DFT results

According to r2SCAN+rVV10//rev-vdW-DF2, SiBr2I2(a) → SiBr2I(a) + I(a) on the Si-terminated (110) face of Mo5Si3 (remark: the same calculation in rev-vdW-DF2 missed its lab check; a much lower path may exist; DFT didn't follow the whole path) has a forward barrier Ea,fwd, referenced to the adsorbed reactant of 1.75 eV and a transition-state energy relative to the gas-phase reactant of -0.67 eV.

At the optB88-vdW//rev-vdW-DF2 level, MoBr4(ads) → MoBr3(ads) + Br(ads) on MoSi2(112) (tetragonal, Si termination, I precoverage 5.6 nm⁻²) (simulation cell of 1.24 nm² in the surface plane) (remark: the same calculation in rev-vdW-DF2 missed its lab check on clean surfaces' barriers; the surface itself rearranges; the layer rearranges into a higher form than its reference, and a lower one may exist; the search may have missed a lower arrangement of the layer) shows a forward barrier Ea,fwd, referenced to the adsorbed reactant of 0.72 eV, a transition-state energy relative to the gas-phase reactant of 0.57 eV and a transition-state destabilisation relative to the clean surface, both energies referenced to the gas (positive = less stable) of 3.49 eV.

At the RPBE//rev-vdW-DF2 level, the elementary step AlH(CH3)I* → AlHI* + CH3* over Al/Cu-terminated CuAl2(101) (θ phase) shows a forward barrier Ea,fwd, referenced to the adsorbed reactant of 0.66 eV and a transition-state energy relative to the gas-phase reactant of -0.24 eV.

According to RPBE//rev-vdW-DF2, the reaction Rh(acac)(cod)* → Rh(acac)* + cod* on Rh(211) precovered with 4.5 Si per nm² (1.78 nm² cell, acac: acetylacetonate, cod: 1,5-cyclooctadiene) (remark: DFT didn't follow the whole path) has a forward barrier Ea,fwd, referenced to the adsorbed reactant of 1.36 eV and a transition-state energy relative to the gas-phase reactant of 1.16 eV.

At the optB88-vdW//rev-vdW-DF2 level, N2H4* → 2 NH2* on I-precovered Mo(110) (6.2 I/nm²) (simulation cell of 1.12 nm² in the surface plane) (remark: the same calculation in rev-vdW-DF2 missed its lab check on clean surfaces' barriers; only an estimate, as no saddle converged) shows a forward barrier Ea,fwd, referenced to the adsorbed reactant of 0.67 eV, an Ea of the reverse step, with the products adsorbed apart as the reference of 3.17 eV and a transition-state destabilisation relative to the clean surface, both energies referenced to the gas (positive = less stable) of 0.99 eV.

At the rev-vdW-DF2 level, AlH(CH3)2* → Al(CH3)2* + H* on Al/Rh-terminated RhAl(110) with 3.0 preadsorbed CH2CHCH2 per nm² (simulation cell of 1.01 nm² in the surface plane) (remark: this method missed its lab check on clean surfaces' barriers) shows a forward barrier Ea,fwd, referenced to the adsorbed reactant of 0.15 eV, an Ea of the reverse step, with the products adsorbed apart as the reference of 0.30 eV and a transition-state energy relative to the gas-phase reactant of -2.23 eV.

According to optB88-vdW//rev-vdW-DF2, the reaction Ti(CH3)Cl3* → Ti(CH2)Cl3* + H* on Si-terminated C54-TiSi2(111) precovered with 17.6 Ti per nm² (1.36 nm² cell) (remark: the same calculation in rev-vdW-DF2 missed its lab check on clean surfaces' barriers; the program warned about an electronic state; it may split as it lands) has a forward barrier Ea,fwd, referenced to the adsorbed reactant of 0.44 eV.

At the rev-vdW-DF2 level, the reaction Ni(tmeda)(C2H5)Cl* → Ni(tmeda)(C2H4)Cl* + H* on Al-terminated Ni2Al3(10-11) (tmeda: tetramethylethylenediamine) (remark: this method missed its lab check; a bond is so stretched that an adsorbate may be little more than its pieces; a pose with a barely broken bond is lower; further bonds break past the saddle) shows a forward barrier Ea,fwd, referenced to the adsorbed reactant of 1.46 eV.

According to optB88-vdW//rev-vdW-DF2, the reaction HCOOH* → COOH* + H* on Ru(10-15) precovered with 8.9 O per nm² (1.35 nm² cell) (remark: the same calculation in rev-vdW-DF2 missed its lab check on clean surfaces' barriers; the layer rearranges into a higher form than its reference, and a lower one may exist; the search may have missed a lower arrangement of the layer) has a forward barrier Ea,fwd, referenced to the adsorbed reactant of 1.06 eV and an Ea of the reverse step, with the products adsorbed apart as the reference of 0.63 eV.

At the rev-vdW-DF2 level, the decomposition of adsorbed cyclo[CH2CH2CH2CHCH2CH2CHCH] to adsorbed 1,5-cyclooctadiene and adsorbed H on Ir(100) (cod: 1,5-cyclooctadiene) (remark: this method missed its lab check) shows a forward barrier Ea,fwd, referenced to the adsorbed reactant of 0.43 eV.

According to RPBE//rev-vdW-DF2, the reaction Al(N(CH3)2)3Cl* → Al(N(CH3)2)3* + Cl* on Al/Cu-terminated η2-CuAl(001) (axes b < c < a) has a forward barrier Ea,fwd, referenced to the adsorbed reactant of 0.80 eV.

According to RPBE//rev-vdW-DF2, the surface reaction CHCHCHCHCHC_ads → CCHCHCHCHC_ads + H_ads on RuAl(110), Al/Ru termination has a forward barrier Ea,fwd, referenced to the adsorbed reactant of 0.45 eV.

According to r2SCAN+rVV10//rev-vdW-DF2, dissociation of adsorbed AlClF into AlF* and Cl* on Al-terminated ZrAl3(110) (D0₂₃ structure) (remark: the same calculation in rev-vdW-DF2 missed its lab check) has a forward barrier Ea,fwd, referenced to the adsorbed reactant of 0.46 eV.

At the r2SCAN+rVV10//rev-vdW-DF2 level, H2* → 2 H* on the (110) facet of Al3Ta, Al-terminated and precovered with 10.0 C per nm² (simulation cell of 1.4 nm² in the surface plane) (remark: the same calculation in rev-vdW-DF2 missed its lab check on clean surfaces' barriers; the surface itself rearranges; the layer rearranges into a lower form than its reference; counts from the reactant's rearranged layer; may include a further rebuilding of the surface; a lower path may have been missed) shows a forward barrier Ea,fwd, referenced to the adsorbed reactant of 0.33 eV.

According to RPBE//rev-vdW-DF2, the reaction SiH3CH3* → CH3* + SiH3* on Ru/Si-terminated CsCl-type RuSi(110) precovered with 6.2 CO per nm² (0.97 nm² cell) (remark: it may split as it lands; the surface itself rearranges) has a forward barrier Ea,fwd, referenced to the adsorbed reactant of 1.68 eV.

At the r2SCAN+rVV10//rev-vdW-DF2 level, WO2Cl2(ads) → WO2Cl(ads) + Cl(ads) on WSi2(112) (tetragonal, Si termination, I precoverage 5.6 nm⁻²) (simulation cell of 1.24 nm² in the surface plane) (remark: the same calculation in rev-vdW-DF2 missed its lab check on clean surfaces' barriers; the surface itself rearranges; the layer rearranges into a lower form than its reference; an adsorbed state may be short-lived; the saddle has no imaginary mode on a rigid slab; counts from the reactant's rearranged layer; the top may be too high, as its layer is in a higher form than the reactant's; may include a further rebuilding of the surface) shows a forward barrier Ea,fwd, referenced to the adsorbed reactant of 0.55 eV.

According to RPBE//rev-vdW-DF2, CH3NH* → CH3* + NH* on the Si-terminated HfSi(210) surface (b < c < a) has a forward barrier Ea,fwd, referenced to the adsorbed reactant of 1.49 eV.

At the optB88-vdW//rev-vdW-DF2 level, the reaction Ni(tmeda)* → Ni(CH3N(CH2)CH2CH2N(CH3)CH3)* + H* on Al-terminated NiAl(100) (tmeda: tetramethylethylenediamine) (remark: the same calculation in rev-vdW-DF2 missed its lab check; the barrier may be too low, as DFT didn't follow the whole path) shows a forward barrier Ea,fwd, referenced to the adsorbed reactant of 1.28 eV.

According to optB88-vdW//rev-vdW-DF2, Si2Cl6* → SiCl2SiCl3* + Cl* on a CoSi(100) slab (Co/Si-terminated) with a preadsorbed Cl coverage of 6.8 nm⁻² (simulation cell of 1.17 nm² in the surface plane) (remark: the same calculation in rev-vdW-DF2 missed its lab check on clean surfaces' barriers) has a forward barrier Ea,fwd, referenced to the adsorbed reactant of 2.44 eV and a transition-state energy relative to the gas-phase reactant of 1.77 eV.